clean Cu(100), ordered monolayer of the carboxylic acid C3H6O2 (R-COOH → RCOO* + ½ H2, R = ethyl), 1-molecule cell, 3.94 molecules/nm²; rev-vdW-DF2 (remark: not checked against measurements); reaction energy per molecule (from the uncoated surface and the gas, negative if favourable) -1.02 eV; reaction energy per area (from the uncoated surface and the gas, negative if favourable) -4.0 eV/nm²; work function of the uncoated surface 4.81 eV